Computed values

Zr4NbC4 [I4/m] was studied in HSE12s, where its theoretical band gap Eg equals 0.0 eV.
The (110) surface of YScZnIn [F-43m] (10.0 Å film) was studied in HSE06 hybrid DFT, where its theoretical band gap Eg equals 0.0 eV.
Ni2CoW(100) [I4/mmm, No. 139] (3.5-Å-thick slab) was studied in PBEsol+DMFT, where its theoretical band gap Eg equals 0.0 eV.
Within SCAN+rVV10, NiIr(10-10) [R-3m, No. 166] (6.1-Å-thick slab) is found to have a theoretical band gap Eg of 0.0 eV.
Pt3Ir3Mo2 [Pm, No. 6] was studied in HSE06 hybrid DFT, where its theoretical band gap Eg equals 0.0 eV.
Within HSE06 hybrid DFT, BiSnIn2Au2(11-20) [R3m, No. 160] (4.6-Å-thick slab) is found to have a theoretical band gap Eg of 0.0 eV.
Within HSE06 hybrid DFT, the (010) surface of Ca2MgWO6 [P21/c] (5.6 Å film) is found to have a theoretical band gap Eg of 4.4 eV.
Within r2SCAN+rVV10, Co2Cu3Al2 [R3m] is found to have a theoretical band gap Eg of 0.0 eV.
Within HISS, BiNa2Rb [Fm-3m, No. 225] is found to have a theoretical band gap Eg of 0.7 eV.
Au2Tl2Th2SeS5 [Amm2, No. 38] was studied in PBE0, where its theoretical band gap Eg equals 2.8 eV.
Within HSE06 hybrid DFT, HfScMg(100) [P4/nmm, No. 129] (9.5-Å-thick slab) is found to have a theoretical band gap Eg of 0.0 eV.
Within HSE06 hybrid DFT, the (010) surface of Pd4Ag [Immm] (7.8 Å film) is found to have a theoretical band gap Eg of 0.0 eV.
Fe4ScLuC4 [F222, No. 22] was studied in PBEsol+DMFT, where its theoretical band gap Eg equals 0.0 eV.
PtHf2Ge2(010) [C2/m, No. 12] (6.1-Å-thick slab) was studied in DFT (PBEsol), where its theoretical band gap Eg equals 0.0 eV.
Within r2SCAN+D4, the (010) surface of Mg3S2Se [Immm] (13.2 Å film) is found to have a theoretical band gap Eg of 2.7 eV.
Within HISS+SOC, WMo3Se6S2 [Cm, No. 8] is found to have a theoretical band gap Eg of 1.4 eV.
Within TM, Al3Au2IrZrHf2(010) [Amm2, No. 38] (11.6-Å-thick slab) is found to have a theoretical band gap Eg of 0.0 eV.
ZnPtTi4 [P4/mmm, No. 123] was studied in DFT (PBEsol), where its theoretical band gap Eg equals 0.0 eV.
Within DFT (PBEsol), Pd2ScLa [P4/mmm, No. 123] is found to have a theoretical band gap Eg of 0.0 eV.
ZrCoGe [Pnma] was studied in vdW-DF3-opt2, where its theoretical band gap Eg equals 0.0 eV.
Within HSE06 hybrid DFT, hexagonal perovskite barium nickel trioxide(11-20) (8.4-Å-thick slab) is found to have a theoretical band gap Eg of 2.8 eV.
The (11-20) surface of O3-NaTiS2 [R-3m] (3.5 Å film) was studied in HSE06 hybrid DFT, where its theoretical band gap Eg equals 0.0 eV.
MgZr3Ir2NiAl2 [Amm2] was studied in HISS, where its theoretical band gap Eg equals 0.0 eV.
Within HSE06 hybrid DFT, the (100) surface of Pd7BiTe2 [I4/mmm] (6.5 Å film) is found to have a theoretical band gap Eg of 0.0 eV.
Within HSE06 hybrid DFT, CsI2Br [Pnma] is found to have a theoretical band gap Eg of 3.0 eV.
The (010) surface of Si [C2/m] (7.7 Å film, hydrogen-capped) was studied in HISS, where its theoretical band gap Eg equals 3.2 eV. In the lab, bulk Si (phase not stated) shows a band gap of 1.12 eV (near room temperature).
Within DFT-LDA, the (11-20) face of magnesium carbodiimide (MgCN2) [R-3m, No. 166] (8.2-Å-thick slab) is found to have a theoretical band gap Eg of 3.4 eV.
The (010) surface of HfTiSiGe [P21/m] (7.4 Å film) was studied in r2SCAN meta-GGA, where its theoretical band gap Eg equals 0.0 eV.
A 2D form of MoWS3Te [Pm, No. 6] (2 ML) was studied in r2SCAN+rVV10, where its theoretical band gap Eg equals 1.4 eV.
α-osmium tetraphosphide(010) (14.0-Å-thick slab) was studied in DFT (PBEsol), where its theoretical band gap Eg equals 0.4 eV. Experiment gives bulk OsP4 (r, CdP4 type, P21/c) a band gap of 0.4 eV (powder, 300 to 500 K, thermal gap, twice the resistivity activation energy, resistivity vs temperature).
Within HSE06+D3, a 2D form of Zr2Hf3S9Te [Cm, No. 8] (2 ML) is found to have a theoretical band gap Eg of 0.8 eV.
InGaAl3P5 [R3m] was studied in HSE03, where its theoretical band gap Eg equals 1.6 eV.